Al₂Re₃B in P4₁32
functional: DFT-r2SCAN
mean atomic volume: 13.1 Å³ per atom

La₄Si₃ in I4̄3d
functional: r²SCAN+rVV10
density ρ: 5.28 g/cm3
cohesive energy per atom: 5.25 eV/atom
density of states at the Fermi level: 0.031 per eV per atom

WLu₃Tl₃O₁₂ in R3
functional: DFT-r2SCAN
magnetic moment per atom: 0.00 μB/atom

Ir₃S₈ in R3̄
functional: DFT-HSE06
calculated direct gap E_g^dir: 0.89 eV

Sb₃AtI₉Br₅Cl₁₈ in P1
functional: rev-vdW-DF2
magnetic moment per atom: 0.00 μB/atom

Re2Au7Al2Si2 in I4/mmm
functional: DFT-r2SCAN
magnetic moment per atom: 0.00 μB/atom

La2SiO5 in P21/c
functional: a fit to the RPA's screening (on r²SCAN's bands)
inverse range of the dielectric screening: 1.40 Å⁻¹

Sc₇HfV₇O₃₂C in Fmm2
functional: DFT-r2SCAN
shear modulus: 61 GPa
Young's modulus: 164 GPa

V₁₅KF₄₈ in P1̄
functional: r²SCAN+U
remark: the magnetic order is undecided
maximum atomic magnetic moment μ_max: 1.55 Bohr magnetons

Ca3Pt in P63/mmc
functional: DFT-r2SCAN
mean atomic volume: 28.3 Å³ per atom

CdMn₅Sb₃ in P4/nmm
functional: DFT-r2SCAN
calculated energy gap: 0.00 eV

Fe2TcIn in I4/mmm
functional: r²SCAN, with faces that a learned potential relaxed and DFT didn't
nanoparticle formation energy ΔE_f at a size of 5 nm, using slab models relaxed only with a machine-learned interatomic potential: 0.256 eV/atom

Ga₄Ni₅Co₂Sb₄ in R3̄m
functional: DFT-r2SCAN
mean atomic volume: 15.1 Å³ per atom

AgCu₃Ba₂ in Imm2
functional: DFT-r2SCAN
mean atomic volume: 25.9 Å³ per atom

CsRb3InHf2ZrSbO12 in P1
functional: G0W0 with spin-orbit coupling
calculated energy gap: 4.82 eV

(001)-oriented Sn₃Hf₂Sc₃ surface in Cmcm
functional: DFT-r2SCAN
r2SCAN energy change on adsorption of CH₄ without dissociation: -0.38 eV